First-principles data

Calculations on the (11-20) surface plane of 3R-silver indium oxide (9.8 Å slab) with PBEsol yield an electron affinity (EA) of 4.66 eV.
With PBEsol, we obtain for the (010) surface plane of ordered Mg0.5Zn0.5O (space group Cm) (6.5 Å slab) a surface energy per unit area of 1.24 J/m².
With PBEsol, we obtain for the (10-11) surface plane of LaCu2 (space group P6/mmm) (5.3 Å slab) a theoretical VBM–CBM gap of 0.00 eV.
Calculations on the (11-20) surface of GaAlP2 (space group R3m) (7.8 Å film) with r2SCAN yield an electron affinity (EA) of 4.20 eV.